HSE gives interstitial F in InGaZnO4 [P2/m] (Ga and Zn ordered in rows, charge +2, spin 3/2, about Cs symmetry, nucleus: Zn with 5 O at 1.95 to 2.24 Å, 4.98 Å from the atom with the most spin, mean of 2 alike) (remark: the isotropic part lacks core polarization) a principal ⁶⁷Zn hyperfine value (smallest in size) of -7.57 MHz, a principal ⁶⁷Zn hyperfine value (middle in size) of -8.74 MHz and a principal ⁶⁷Zn hyperfine value (largest in size) of -9.50 MHz.

r2SCAN+rVV10 on r2SCAN geometries predicts that decohesion at a (111) layer of iridium atoms substituting for aluminum in Al (aluminum) [Fm-3m] (3.63 Ir atoms/nm² (1 per 4 primitive surface cells), charge-neutral supercell, cleaved between atomic layers 2.30 Å apart) (remark: not checked against measurements) has a relaxed work of separation (both faces together) of 2.37 J/m².

r²SCAN predicts that Mn solute atom at an Ga lattice site near the I1 SF on (0001) of GaN (gallium nitride) [P6<sub>3</sub>mc] (in the q = -1 charge state) has a magnetic moment of Mn (on the site nearest the fault plane) of 4.31 μB and a magnetic moment of Mn (far from the fault) of 4.32 μB.

r2SCAN+rVV10 on rescaled rev-vdW-DF2 geometries predicts that silver replacing one host atom in the outermost plane of the rhodium (100) surface (remark: the same calculation in rev-vdW-DF2 missed its lab check on pure metals) has a substitution energy (Ag taken from solid Ag, Rh returned to solid Rh) of -0.20 eV and a segregation energy (from the like site 3.7 Å deep, negative if this site is favored) of -1.31 eV.

GGA-PBEsol predicts that N interstitial migration in alpha-quartz germanium dioxide (path: the lowest for long-range travel, charge -1) (remark: a rival form or path lies close; not checked against measurements) has a migration volume (positive if pressure raises the barrier) of -10.8 Å³, a slope of the migration barrier with tensile biaxial strain in the (001) plane of 57 meV/%, a slope of the migration barrier with tensile strain under uniaxial stress along [100] (minimum over orientations) of 0 meV/% and a slope of the migration barrier with tensile strain under uniaxial stress along [100] (maximum over orientations) of 42 meV/%.

HSE predicts that a Si vacancy near the interface of pseudomorphic Si0.75Ge0.25 on Si(001) (2.1 Å into the Si0.75Ge0.25 from interface 1, at a site bonded to 4 Si) (remark: one site in one model; this method missed its lab check; includes rebonding) has a vertical level above valence band of Si0.75Ge0.25 (charge -2 to -1) of 0.47 eV, a relaxation energy after the vertical transition (charge -2 to -1) of 0.17 eV and a mass-weighted displacement ΔQ between the charge states (-1/-2) of 7.2 amu^½ Å.

B3LYP-D4/C-PCM predicts that the Ga(OH)<sub>2</sub>(H<sub>2</sub>O)-NHGa(OH)<sub>2</sub>(H<sub>2</sub>O) cluster model of GaN at the second transition state of Ga–N cleavage by HF(aq) with H<sub>3</sub>O⁺(aq) (3 further explicit waters, etchant at 1 mol/L, its parts already together, a path on which the metal first binds the new group; at this point: Ga-N breaks) has a Ga-N distance (bond to the leaving group) of 2.982 Å and a magnitude of the imaginary frequency of 145 cm-1.

optB88-vdW on rev-vdW-DF2 geometries predicts that an ordered monolayer of the alcohol C12H26O (R-OH → RO* + H*, R = dodecyl, H* on a surface anion) on adsorbate-free Cu<sub>2</sub>O(111) (molecules packed at 3.23 per nm², 1 to a cell) (remark: this kind of calculation missed its lab check; such changes were mostly too negative; a non-stoichiometric surface may be more stable; protons moved, so the layer isn't quite the equation's product; includes a rearrangement of the surface) has a change in work function on coating (the step in the vacuum level, with no band bending) of -1.95 eV.

r2SCAN+rVV10 gives the reaction NH2* + H* → NH3(g) (recombinative desorption) at two neighbouring top atoms (Al-NH2 and Al-H) on otherwise H-covered AlN(0001) (H on three top atoms in four, 1.00 nm² cell) (remark: its k-points omit Γ, so the gap may be too wide; the surface rearranged as it relaxed) a lowest unoccupied level of the slab (after the step, with any gaseous product gone, relative to vacuum) of -4.24 eV.

r2SCAN+rVV10 predicts that a freestanding rutile-type TiO<sub>2</sub> (P42/mnm) nanosheet with (001) faces and a thickness of 10 cation layers (double-sided adsorption, 8 H<sub>2</sub>O per side per (2×2) cell of 84 Å²) (remark: not checked against measurements) has a mean bond length in cation layer 1 (counted from the surface, mean of both faces) of 1.922 Å, a mean bond length in cation layer 2 (counted from the surface, mean of both faces) of 1.948 Å, a mean bond length in cation layer 3 (counted from the surface, mean of both faces) of 1.950 Å, a mean bond length in cation layer 4 (counted from the surface, mean of both faces) of 1.952 Å and a mean bond length in cation layer 5 (counted from the surface, mean of both faces) of 1.953 Å.

DD-RSH-CAM predicts that interstitial C in HfZrO4 [Cmmm] has a distance from the C atom to its nearest neighbour, O (charge +4) of 1.39 Å, a distance from the C atom to its nearest neighbour, O (charge 0) of 1.26 Å and a distance from the C atom to its nearest neighbour, O (charge -2) of 1.51 Å.

a collision-limit estimate on ωB97M-V//PBE0-D3(BJ) gives the gas-phase reaction SiCl3(Me-amd) → SiCl3 + Me-amd (Me-amd: N,N'-dimethylacetamidinato) (remark: not checked against measurements) a log10 of an upper bound on the high-pressure rate constant in s⁻¹ (200 °C) of -27.0, a log10 of an upper bound on the high-pressure rate constant in s⁻¹ (300 °C) of -18.7 and a log10 of an upper bound on the high-pressure rate constant in s⁻¹ (400 °C) of -12.9.

r2SCAN+rVV10 gives calcium-doped Hf<sub>0.5</sub>Zr<sub>0.5</sub>O<sub>2</sub> in the polar Pca2_1 phase, Ca on 3.12% of cation sites with compensating V_O on 1.56% of O sites ((001) film, in-plane biaxial strain +3%, a single quasi-random Zr<sub>16</sub>Hf<sub>15</sub>CaO<sub>63</sub> configuration, best (lowest) unconstrained path found for reversing P in 32 f.u.) (remark: not checked against measurements; the path passes a structure below both polar states; its saddle is one of uniform reversal) a switching barrier of 5.3 meV per formula unit.

r²SCAN predicts that the Σ59 (7-13)[11-2] symmetric tilt grain boundary in rock-salt TiN has a radius of the largest interstitial hole, to the nearest nucleus of 2.11 Å.

ωB97M-V//ωB97X-D3(BJ) gives the gas-phase ion-pair formation e⁻ + GaH2(NHtBu) → GaH2⁻ + NHtBu⁺ (rearranged) + e⁻ (remark: not checked against measurements) a thermochemical threshold energy at 0 K of 7.43 eV.

HSE06 + transition-state theory with a kT/h prefactor gives a Si-centred dangling bond with O₂Si back-bonds near the interface of SiO<sub>2</sub> grown on Si(110) (1.4 Å into the amorphous SiO2 from interface 1, total charge 0, reaction: Si• + HF → Si-F + H) (remark: one path at one site in one model; the released atom ends up bonded, not free; more than one step, with one saddle converged; not checked against measurements) a log10 of the zero-point-corrected forward rate per second (at 125 °C) of 10.4, a log10 of the zero-point-corrected forward rate per second (at 400 °C) of 11.6, a log10 of the zero-point-corrected reverse rate per second (at 125 °C) of -5.6 and a log10 of the zero-point-corrected reverse rate per second (at 400 °C) of 2.2.